First-principles data

We ran DFT (PBEsol) on a substitutional Sn impurity at the Al site (SnAl) in tetragonal Pu3Al [P4mm] (site fraction 1/8) and found that its density of states within about 0.4 eV of the Fermi energy is 2.473 states/eV per atom, its cell spin magnetic moment is 0.003 μ_B and its max. atomic spin moment m_s is 3.760 μ_B. When tetragonal Cs2MoOCl5 [I4mm] is calculated with r2SCAN+D3(BJ), the theoretical band gap is 1.5 eV. When Mo substituting for Ta in theta-TaN [P-6m2] (1 in 18) is calculated with DFT (PBEsol), the density of states within about 0.4 eV of the Fermi energy is 0.084 states/eV per atom. When tetragonal CeRh2B2C [I4/mmm] is calculated with DFT-LDA (remark: doubtful: the average over energy may be far from the value at the Fermi level itself, and can even change the other way), the density of states within about 0.2 eV of the Fermi energy is 1.106 states/eV per atom. When a substitutional Cd impurity at the Al site (CdAl) (next to 2 As and 2 P) in orthorhombic Ga2Al2PAs3 [Amm2] (site fraction 1/8) is calculated with DFT (PBEsol), the substitutional energy is 1.5 eV. When orthorhombic V2MoB4 [Immm] is calculated with DFT-LDA, the density of states within about 0.4 eV of the Fermi energy is 0.414 states/eV per atom. We ran WC on Cr [Pm-3n] and found that its density of states within about 0.4 eV of the Fermi energy is 0.843 states/eV per atom. When a substitutional Bi impurity at the La site (BiLa) in rhombohedral La2SnI2 [R-3m] (site fraction 1/14) is calculated with rVV10, the substitutional energy is 1.8 eV. When a substitutional Se impurity at the Br site (SeBr) in tetragonal Zn2PBr [P-4m2] (site fraction 1/8) is calculated with HSE06 hybrid DFT (remark: doubtful: it includes the strain energy of another functional's geometry), the substitutional energy is 1.4 eV. When orthorhombic InGa2Sb3 [C2221] is calculated with DFT (PBEsol), the density of states within about 0.4 eV of the Fermi energy is 0.443 states/eV per atom. When Mg2AgInSe4 [Cm] is calculated with HSE06 hybrid DFT (remark: doubtful), the m_h* (harmonic average over directions) is 0.500 m0. When neutral Au on the Pd site (AuPd) (site 5 of 5) in tetragonal Pd12Au3Sb [P4/mmm] (supercell of 32 atoms) is calculated with GAM, the density of states within about 0.4 eV of the Fermi energy is 0.997 states/eV per atom. When a neutral Ta monovacancy (VTa) (next to 4 Mo and 4 Ta) in cubic Ta3Mo [Fm-3m] (in the tantalum-rich limit, using a cell of 32 atoms) is calculated with DFT (PBEsol), the formation enthalpy is 3.6 eV. When a substitutional Pt impurity at the Sn site (PtSn) in orthorhombic Ca2SnO4 [Pbam] (site fraction 1/4) is calculated with r2SCAN meta-GGA, the substitutional energy is 3.7 eV. We ran r2SCAN meta-GGA on a (010) slab of orthorhombic MoNiSi [Pnma] (film 9.0 angstroms in thickness) and found that its mean nearest-neighbor separation is 2.326 Å, its film thickness measured between the outermost atomic centers is 7.463 Å and its minimum distance between any two atoms is 2.225 Å. We ran HSE06 hybrid DFT on neutral interstitial H (H_i) in hexagonal Sc6MnAs2 [P-62m] (supercell of 27 atoms) and found that its density of states within about 0.4 eV of the Fermi energy is 0.594 states/eV per atom. When hexagonal MoRuGe [P-6m2] is calculated with r2SCAN meta-GGA, the volume per atom is 14 Å³/atom. When Nb3WPt2Al6 [R3m] is calculated with revTPSS (remark: doubtful: it includes the strain energy of another functional's geometry), the E_f is -0.6 eV atom⁻¹. When monoclinic Ca2VO3 [C2/m] is calculated with optB88-vdW, the theoretical largest gap near E_F is 0.861 eV and the theoretical occupied-unoccupied gap is 0.861 eV. We ran r2SCAN+D3(BJ) on a substitutional Nb impurity at the Ta site (Nb_Ta) in hexagonal Ta2WVS8 [P-6m2] (site fraction 1/6) (remark: doubtful) and found that its near-E_F spin polarization is -22.04 % and its cell spin magnetic moment is 6.441 μ_B. We ran PBEsol+DMFT on the (100) surface of WCoPt2 [I4/mmm] (7.5 Å film) and found that its largest persistent d-electron local moment in the paramagnet is 1.345 μ_B, its max. d-shell μ_inst is 1.798 μ_B and its effective mass enhancement is 2.015. We ran r2SCAN+SOC on hexagonal CaCu2Ge [P63/mmc] and found that its density of states within about 0.2 eV of the Fermi energy is 0.350 states/eV per atom. We ran r2SCAN+D3(BJ)-ATM on tetragonal AgSn5Sb4 [I4/mmm] and found that its theoretical band gap is 0.0 eV. When a neutral Ga monovacancy (VGa) (site 5 of 6) in monoclinic Ga6P3As2Sb [Cm] (relative to the pure elements, supercell of 36 atoms) is calculated with DFT-LDA (remark: doubtful: it includes the strain energy of another functional's geometry), the formation enthalpy is 2.9 eV.